Simulation summary

r²SCAN run on La4In4SeS (C2/m) finished: density of states within about 0.2 eV of the Fermi energy = 0.281 states/eV per atom
GGA-PBEsol run on Nb3Ru intermetallic (Immm) finished: density of states within about 0.2 eV of the Fermi energy = 0.613 states/eV per atom, average band velocity magnitude at E_F = 5.412 10⁵ m/s
r²SCAN run on WZnAl2 intermetallic (I-4m2), at 10 GPa finished: density of states within about 0.2 eV of the Fermi energy = 0.115 states/eV per atom
GFN1-xTB (tight binding) run on TiWSSe3 (P3m1) (remark: doubtful: it relaxed to a cell whose proportions differ from the given one's by over 8%) finished: density of states within about 0.2 eV of the Fermi energy = 0.981 states/eV per atom, arithmetic mean of the Voigt and Reuss shear moduli = 29.67 GPa, E_Hill = 74.79 GPa, elastic stiffness constant C11 = 113.0 GPa, elastic stiffness constant C12 = 16.85 GPa, elastic stiffness constant C13 = 30.05 GPa